{"formula": "intermetallic CrPd4", "sg": "I4/m, #87", "case": "(001)-oriented surface, 5.8 Å thick film", "xc": "HSE06 hybrid DFT", "remark": "not the ground state", "N(E) within ~0.2 eV of EF [states/eV per atom]": 0.375, "spin polarization ratio near the Fermi energy [%]": 35.56, "largest atomic spin magnetic moment [μ_B]": 3.786}
{"formula": "intermetallic YNiCu", "case": "slab model of the (110) surface, slab thickness of about 9 Å, indexed in the ordered cell, Cu atoms nearest the surface replaced with Ag", "xc": "HSE06 hybrid DFT", "computed band-gap energy [eV]": 0.0}